Formula & Symmetry & Case & Theory & Remark & Result \\
\hline
2H-NbS2 & - & substitutional P impurity at the S site, dopant: P, 6.25% & TM & doubtful: the cells may differ in a second way, such as a distortion that only some of them made, so their differences needn't come from the stated change & density of states within about 0.4 eV of the Fermi level 0.540 states/eV per atom \\
cubic Ni2Zn3Ge & Fd-3m & - & hybrid DFT (HSE06) & - & density of states within about 0.4 eV of the Fermi level 0.256 states/eV per atom \\
cubic Cr2Ru & Fd-3m & neutral Ru monovacancy, supercell size: 24 atoms & TASK & - & density of states within about 0.4 eV of the Fermi level 0.792 states/eV per atom \\
Fe7Co5Pd2 & P4/mmm & - & DFT (r2SCAN) & - & density of states within about 0.4 eV of the Fermi level 0.529 states/eV per atom; spin polarisation near the Fermi level -53.68 %; largest spin moment on one atom 3.112 μB \\
TaIrCu3Ni & R3m & - & DFT (PBEsol) & - & density of states within about 0.4 eV of the Fermi level 0.605 states/eV per atom; highest zone-centre vibration of the computed cell 417.3 cm⁻¹; energy of mixing from TaIrCu4 and TaIrNi4 in the F-43m structure 17.09 meV/atom \\
monoclinic Sc5SbSe4 & C2/m & - & DFT (PBEsol) & - & density of states within about 0.4 eV of the Fermi level 0.551 states/eV per atom \\
trigonal Pt4Cu3AgBi8 & P-3m1 & - & DFT (PBEsol) & - & density of states within about 0.4 eV of the Fermi level 0.405 states/eV per atom; energy of mixing from PtAgBi2 and PtCuBi2 in the P-3m1 structure 10.57 meV/atom \\
tetragonal Ca2PdZn4Si3 & P-4m2 & substitutional Au impurity at the Zn site (site 3 of 3), 1 of 12 replaced & MS-B86bl & - & density of states within about 0.4 eV of the Fermi level 0.313 states/eV per atom \\
tetragonal Ta3Nb4 & I4/mmm & substitutional Zr impurity at the Ta site (site 1 of 2), 1 of 15 replaced & BEEF-vdW & - & density of states within about 0.4 eV of the Fermi level 1.451 states/eV per atom \\
Pd12InSb3 & P4/mmm & Sn substituting for Sb (site 1 of 2), 1 in 6 & LDA (VWN) & - & density of states within about 0.4 eV of the Fermi level 0.414 states/eV per atom \\
hexagonal BaRh6Si4 & P-6m2 & - & TM & - & density of states within about 0.4 eV of the Fermi level 0.365 states/eV per atom \\
rhombohedral ScZrP2 & R-3m & neutral Sc monovacancy, supercell size: 52 atoms & DFT (r2SCAN) & - & density of states within about 0.4 eV of the Fermi level 0.308 states/eV per atom \\